Computed values

r²SCAN predicts that PtSi2 (Cmce) has a heat of formation of -0.33 eV atom⁻¹.
GGA-PBEsol predicts that Li3VTe4 (P-43m, cubic) has a heat of formation of -0.53 eV atom⁻¹.
DFT-LDA predicts that La2Ni8PtSi (Immm) (remark: doubtful: it includes the strain energy of another functional's geometry) has a heat of formation of -0.50 eV atom⁻¹.
GGA-PBEsol predicts that LaPdCuGa (R3m, rhombohedral) has a heat of formation of -0.56 eV atom⁻¹.
SCAN predicts that Mg4Mn4SnSi2Ge (I4mm, tetragonal) (remark: doubtful: it includes the strain energy of another functional's geometry) has a heat of formation of -0.20 eV atom⁻¹.
r²SCAN predicts that GaInAsSb (P3m1, trigonal) has a heat of formation of -0.29 eV atom⁻¹.
HSE predicts that B2Al2NAs3 (C2, monoclinic) has a heat of formation of -0.27 eV atom⁻¹.
RPA@r²SCAN predicts that Sr2SeH2 (I4/mmm, tetragonal) has a heat of formation of -1.30 eV atom⁻¹.
MS2 predicts that BaPtS6 (P-1, triclinic) (remark: doubtful: it includes the strain energy of another functional's geometry) has a heat of formation of -0.62 eV atom⁻¹.
GGA-PBEsol predicts that Cd2SnPbAs4 (I-42m, tetragonal) has a heat of formation of 0.00 eV atom⁻¹.
GGA-PBEsol gives Sr2RuCuSi2 (P-4m2, tetragonal) a heat of formation of -0.42 eV atom⁻¹.
HSE gives Rb2Li2ThO4 (C2/m, monoclinic) a heat of formation of -2.32 eV atom⁻¹.
vdW-DF2 gives Na2InGaTe4 (I-42m, tetragonal) a heat of formation of -0.61 eV atom⁻¹.
r²SCAN+D3(BJ) gives BSeF (P3m1, trigonal) a heat of formation of -1.39 eV atom⁻¹.
GGA-PBEsol gives Cr4Zn (I4/m, tetragonal) a heat of formation of 0.16 eV atom⁻¹.
r²SCAN+rVV10+SOC gives TaVSn2 (I4mm, tetragonal) a heat of formation of 0.01 eV atom⁻¹.